First-principles data

* tetragonal BeCa₂N₂ [No. 139]: r2SCAN+rVV10 density ρ 2.72 g/cc, decomposition energy (negative if stable) -32 meV atom⁻¹, crystal binding energy relative to isolated atoms 4.77 eV atom⁻¹
* orthorhombic IrTa₃B₃ [No. 63]: PBE density ρ 15.30 g/cc, decomposition energy (negative if stable) 42 meV atom⁻¹, crystal binding energy relative to isolated atoms 7.95 eV atom⁻¹, D(E_F) 0.25 per eV per atom
* rhombohedral Mo₂Rb₃Cl₉ [No. 160]: PBE density ρ 3.12 g/cc, decomposition energy (negative if stable) 9 meV atom⁻¹, crystal binding energy relative to isolated atoms 3.44 eV atom⁻¹
* Ni2Al2Si [P-3m1]: r2SCAN density ρ 5.13 g/cc, decomposition energy (negative if stable) 15 meV atom⁻¹, crystal binding energy relative to isolated atoms 4.82 eV atom⁻¹, D(E_F) 0.24 per eV per atom
* orthorhombic Cu₂La₂O₅ [No. 55]: PBE density ρ 7.04 g/cc, decomposition energy (negative if stable) 49 meV atom⁻¹, crystal binding energy relative to isolated atoms 5.57 eV atom⁻¹
* orthorhombic VMnOF₃ [No. 38]: r2SCAN+rVV10 density ρ 4.19 g/cc, crystal binding energy relative to isolated atoms 5.21 eV atom⁻¹
* monoclinic VCuO₃ [No. 15]: PBE density ρ 0.84 g/cc, decomposition energy (negative if stable) 78 meV atom⁻¹, crystal binding energy relative to isolated atoms 5.32 eV atom⁻¹
* orthorhombic LuLiO₂ [No. 62]: r2SCAN density ρ 7.62 g/cc, crystal binding energy relative to isolated atoms 6.08 eV atom⁻¹